gaseous SnMe3F⁺, doublet, cation of: fluorotrimethyltin | ωB97X-D3(BJ) | largest C–Sn–F bond angle: 109 deg